crystal; space group; system; functional; remark; result
SiH3SiHSiH3 on the Mo/Si-terminated (110) surface of tetragonal MoSi2; -; -; optB88-vdW//rev-vdW-DF2; "the same calculation in rev-vdW-DF2 missed its lab check; an adsorbate has partly split; some starts fell apart, so it may be short-lived"; formation energy ΔE_f with respect to gaseous SiH4 and H2 -2.55 eV
interstitial oxygen in amorphous InGaZnO4 quenched at 3 K/ps; -; at a site where it rests at charge 0 as a peroxide ion, with O bonded to Ga at 2.04 Å, Zn at 2.13 Å, In at 2.27 Å, and O bonded to In at 2.16 Å, In at 2.20 Å, Fermi level at the conduction band minimum, against ½O2; HSE06; "a learned potential made the glass; not checked against measurements, and a related check on crystals missed; a single hole may be bound too weakly; one site in one model"; E_f (q = -1) 0.47 eV
Si-precovered Ru(0001) (15.7 Si per nm²) with adsorbed CH3C(O)CHC(CH2)O; -; lateral cell area: 1.59 nm²; optB88-vdW//rev-vdW-DF2; "the same calculation in rev-vdW-DF2 missed its lab check on clean surfaces; the search may have missed a lower arrangement of the layer"; formation energy referenced to gas-phase CH4, H2O and H2 3.17 eV
cyclo-C(CHC)CCCHCH adsorbed on Rh(211); -; -; r2SCAN+rVV10//rev-vdW-DF2; "the same calculation in rev-vdW-DF2 missed its lab check; the slab's lower magnetic state isn't used"; formation energy ΔE_f with respect to gaseous CH4 and H2 7.99 eV
interstitial H near the interface in model 2 of a-SiO2 on a-InGaZnO4; -; 0.6 Å from interface 1 in a-InGaZnO4, bonded to 1 O for q = +1 and to 1 In + 1 Zn for q = -1, E_F at the VBM of a-InGaZnO4, relative to H2 molecules; HISS; "one site in one model; not checked against measurements"; E_f (q = -1) 3.84 eV
BHOH on Mo(110); -; -; rev-vdW-DF2; this method missed its lab check; formation energy referenced to gas-phase BH3, H2O and H2 -2.96 eV
TiSi2; #70; neutral titanium vacancy, chemical potentials bounded by the elemental phases or spontaneous vacancy formation, competing compounds not considered; PBEsol on r2SCAN geometries; not checked against measurements; "formation energy under Ti-rich conditions 4.15 eV; formation energy under Si-rich conditions 2.14 eV"
O vacancy near the interface of SiO2 on Si0.75Ge0.25(001) strained to Si; -; SiO2 (amorphous), 4.5 Å in from interface 2, site with silicon coordination 2, μ_e at the Si0.75Ge0.25 valence band top, energy referred to O2 molecules; r2SCAN; "one site in one model; not converged with the cell's size; not checked against measurements"; E_f (q = +2) 8.63 eV
V_N defect in the interface region of Si4O5N2 on Si(001); -; 4.1 Å inside amorphous Si4O5N2 from interface 1, site with 3 bonds to Si, E_F set at E_V of Si, exchange with N2 molecules; r2SCAN; "one site in one model; the defect moves or rebonds away from this site; not checked against measurements"; E_f (q = -1) 5.53 eV
CHCHO adsorbed on Ir(211); -; -; optB88-vdW//rev-vdW-DF2; the same calculation in rev-vdW-DF2 missed its lab check; formation energy referenced to gas-phase CH4, H2O and H2 1.50 eV
cyclo-C(CHCH)CHCHCHCH adsorbed on Ni(111); -; -; RPBE//rev-vdW-DF2; the same calculation in rev-vdW-DF2 missed its lab check; formation energy ΔE_f with respect to gaseous CH4 and H2 9.14 eV
Ti5Si3; #193; neutral titanium vacancy, chemical potentials bounded by the elemental phases or spontaneous vacancy formation, competing compounds not considered; RPBE on r2SCAN geometries; not checked against measurements; "formation energy under Ti-rich conditions 2.67 eV; formation energy under Si-rich conditions 1.47 eV"
CCHCHCHC adsorbed on the Al/Ni-terminated NiAl(110) surface; -; -; rev-vdW-DF2; this method missed its lab check; formation energy ΔE_f with respect to gaseous CH4 and H2 6.35 eV
an O vacancy holding two H in amorphous In-Zn oxide (In:Zn = 1:5); -; mean over sites, Fermi level at the conduction band minimum, against ½O2 and ½H2; HSE06; "a learned potential made the glass; not checked against measurements"; "E_f (q = +2) 2.22 eV; E_f (q = 0) 3.30 eV"